hydroxylated monoclinic HfO2(-111) surface (2.3 terminal OH/nm², 2.3 bridging OH/nm²), C atom (bonded to 2 H and 2 F) of intact adsorbed CH2F2, surface coverage 0.76 nm⁻²
functional: r2SCAN on r2SCAN+rVV10 geometries
remark: less sure, as electrons probably drifted into a level that the hole pulls down
Bader charge on C in the core-hole state, including the charge of the hole: 0.21 e
Bader electron gain ΔN of the adsorbate in response to core ionization (overestimates the transferred charge): 0.15